DFT results

Co substituting for Rh in Mg2RhAl3 [R-3m] (1 in 4) was studied in MS-PBEl (remark: doubtful: it includes the strain energy of another functional's geometry), where its energy of substitution equals 1.6 eV.
The (110) facet of Ni₄Si [I4/m, tetragonal] (15.3 Å film) was studied in DFT (r2SCAN), where its mean NN distance equals 2.380 Å, its vertical distance between the film's topmost and bottommost nuclei equals 14.22 Å and its shortest interatomic distance equals 2.324 Å.
ZrSnS₄ [P2₁, monoclinic] was studied in mBEEF (remark: doubtful: it includes the strain energy of another functional's geometry), where its ΔHf equals -0.9 eV per atom.
Within rev-vdW-DF2, Ba₃ScNb₂O₉ [P3̄m1, trigonal] is found to have an average DOS within approximately ±0.4 eV of the Fermi level of 0.203 states/eV per atom.